DFT results

compound	space group	system	measured	functional	result
W3Mo5	Im-3m	on the lattice of Nb3Mo5	-	mBEEF	average DOS within approximately ±0.2 eV of the Fermi level 0.509 states/eV per atom
Sc2N	#164	on the lattice of Sc2O	-	HSE06	average DOS within approximately ±0.2 eV of the Fermi level 0.648 states/eV per atom; mean Fermi speed 3.246 10⁵ m/s
Mn2C	#140	-	-	GGA-PBEsol	average DOS within approximately ±0.2 eV of the Fermi level 0.992 states/eV per atom; spin polarization near the Fermi level -8.34 %; max. atomic spin moment ms 0.279 μB
PdAuZn	I4mm	-	-	r2SCAN-L	average DOS within approximately ±0.2 eV of the Fermi level 0.328 states/eV per atom; mean Fermi speed 8.234 10⁵ m/s
Hf2Ru3Ni	#166	-	-	optB88-vdW	average DOS within approximately ±0.2 eV of the Fermi level 1.138 states/eV per atom
Cd4MgTe5	R-3m	-	-	GGA-PBEsol	average DOS within approximately ±0.2 eV of the Fermi level 0.393 states/eV per atom; polycrystalline shear modulus in the Voigt-Reuss-Hill approximation 21.98 GPa; E_Hill 58.16 GPa; elastic stiffness c11 82.82 GPa; elastic stiffness c12 38.17 GPa; elastic stiffness c13 42.75 GPa
Ta2WSiC4	#156	+1.6% biaxial strain in the (0001) plane	-	LDA	average DOS within approximately ±0.2 eV of the Fermi level 0.512 states/eV per atom; E_strain 6.060 meV atom⁻¹; mean biaxial stress (tension positive) 4.603 GPa
D019 WCo3	P63/mmc	-1% biaxial strain in the (0001) plane	-	PBEsol+SOC	average DOS within approximately ±0.2 eV of the Fermi level 0.797 states/eV per atom; max. atomic spin moment ms 0.322 μB; largest absolute orbital contribution to an atom's magnetic moment 0.012 μB
Nb3MoSi2Ge2	#25	-	-	LDA	average DOS within approximately ±0.2 eV of the Fermi level 0.497 states/eV per atom
TiMoSi4	#22	-	-	HSE12s	average DOS within approximately ±0.2 eV of the Fermi level 0.204 states/eV per atom
D019 Fe3Ga	P63/mmc	+1.6% uniaxial strain along [0001]	unstrained Fe3Ga (Fm-3m): ordered moment = 2.18 μB (for Fe, 298 K, site D)	HSE06	average DOS within approximately ±0.2 eV of the Fermi level 0.397 states/eV per atom; spin polarization near the Fermi level -29.81 %; max. atomic spin moment ms 3.088 μB
VNi2Ga	P4/mmm	-	-	LDA	average DOS within approximately ±0.2 eV of the Fermi level 0.912 states/eV per atom; mean Fermi speed 3.255 10⁵ m/s